Computed values

crystal; symmetry; system; functional; remark; result
Mn2Ge; P63/mmc; Zn substituting for Ge, 1 in 12; PBEsol+DMFT; -; "largest lasting moment of a d shell in the paramagnet 3.293 μB; largest instantaneous moment of a d shell 3.501 μB"
MnGeO3(0 0 1) surface; No. 15; t_film = 5.2 Å; PBEsol+DMFT; not the ground state; "largest lasting moment of a d shell in the paramagnet 4.854 μB; largest instantaneous moment of a d shell 4.869 μB"
ReFeP(0 1 0) surface; No. 62; t_film = 5.6 Å; PBEsol+DMFT; -; "largest lasting moment of a d shell in the paramagnet 1.048 μB; largest instantaneous moment of a d shell 1.976 μB; mass enhancement of the quasiparticles 1.815"
Ni2CuIn; No. 119; -; PBEsol+DMFT; -; "largest lasting moment of a d shell in the paramagnet 0.131 μB; largest instantaneous moment of a d shell 0.974 μB"
Mn3FeAl4; No. 123; Ga_Fe center, sublattice concentration 1/4; PBEsol+DMFT; -; "largest lasting moment of a d shell in the paramagnet 2.392 μB; largest instantaneous moment of a d shell 2.838 μB"
Ti2WAl; No. 123; neutral W_Ti center, supercell of 32 atoms; PBEsol+DMFT; -; "largest lasting moment of a d shell in the paramagnet 0.100 μB; largest instantaneous moment of a d shell 1.616 μB"
ErMn2Si2; No. 139; Hf_Er center, sublattice concentration 1/5; PBEsol+DMFT; -; "largest lasting moment of a d shell in the paramagnet 1.913 μB; largest instantaneous moment of a d shell 2.577 μB"
MnAl(1 0 1) surface; No. 141; t_film = 9.9 Å; PBEsol+DMFT; -; "largest lasting moment of a d shell in the paramagnet 3.490 μB; largest instantaneous moment of a d shell 3.620 μB"
Cs2Pd2CoS4; No. 69; -; PBEsol+DMFT; -; "largest lasting moment of a d shell in the paramagnet 1.142 μB; largest instantaneous moment of a d shell 1.556 μB"
Ni2B; No. 140; S_B center, sublattice concentration 1/8; PBEsol+DMFT; -; "largest lasting moment of a d shell in the paramagnet 0.070 μB; largest instantaneous moment of a d shell 1.033 μB"
half-Heusler TiPtGe; No. 216; -; PBEsol+DMFT; -; "largest lasting moment of a d shell in the paramagnet 0.000 μB; largest instantaneous moment of a d shell 1.574 μB"
Sc2Mn3Fe; No. 194; neutral Mn_Fe center, supercell of 36 atoms; PBEsol+DMFT; -; "largest lasting moment of a d shell in the paramagnet 1.657 μB; largest instantaneous moment of a d shell 2.603 μB"
Sc2NbZn(1 1 0) surface; No. 123; t_film = 4.3 Å; PBEsol+DMFT; -; "largest lasting moment of a d shell in the paramagnet 0.171 μB; largest instantaneous moment of a d shell 1.821 μB; mass enhancement of the quasiparticles 1.056"
CoAgCu2; No. 160; -; PBEsol+DMFT; -; "largest lasting moment of a d shell in the paramagnet 1.355 μB; largest instantaneous moment of a d shell 1.780 μB; mass enhancement of the quasiparticles 4.087"
Cr4AgZnTe5Se3; No. 8; -; PBEsol+DMFT; -; "largest lasting moment of a d shell in the paramagnet 3.393 μB; largest instantaneous moment of a d shell 3.595 μB"
Mg2V2O7; No. 15; neutral Va_O center (site 1 of 4), supercell of 44 atoms; PBEsol+DMFT; -; "largest lasting moment of a d shell in the paramagnet 0.000 μB; largest instantaneous moment of a d shell 1.496 μB"